Simulation summary

1. La2Si3O9 (space group P63/m): r2SCAN isochoric specific heat at 298 K 0.467 J/(g K)
2. Cu₂ZnSiSe₂S₂ (space group Fmm2, no. 42), n-type carriers: HSE06 + spin-orbit coupling highest power factor over relaxation time (300 K) 4.5 ×10¹⁰ W/(m K² s), highest power factor over relaxation time (600 K) 18 ×10¹⁰ W/(m K² s), highest power factor over relaxation time (900 K) 39 ×10¹⁰ W/(m K² s)